Computed values

crystal & symmetry & case & theory & remark & result \\
\hline
alpha-quartz silica & - & Si vacancy adjacent to Zr on the Si site, lowest-energy configuration for each charge state & HSE06 hybrid DFT & depends on the cell's size; energies and stresses disagree on it; not checked against measurements & pressure derivative of the (0/-1) level position above the valence-band maximum 5 meV/GPa; pressure coefficient of the (0/-1) transition level relative to the conduction band, as depth below the CBM 100 meV/GPa \\
rhombohedral LaAlO3 & R-3c & Ca on La's site, in its lowest form at each charge & HSEsol & rough, as the host's stress is far from linear; not checked against measurements & pressure derivative of the (+1/0) level position above the valence-band maximum -2 meV/GPa; pressure coefficient of the (+1/0) transition level relative to the conduction band, as depth below the CBM -9 meV/GPa \\